Simulation summary

Calculations on the (100) surface of PuOF (P4/nmm) (5.9 Å film) with r²SCAN yield an IP of 1.94 eV.